First-principles data

Crystal; Symmetry; Method; Remark; Mixing enthalpy with respect to Fm-3m SnP and Fm-3m LaP [meV per atom]
La3SnP4; Pm-3m; HSE06 hybrid DFT; doubtful: it includes the strain energy of another functional's geometry; 104.8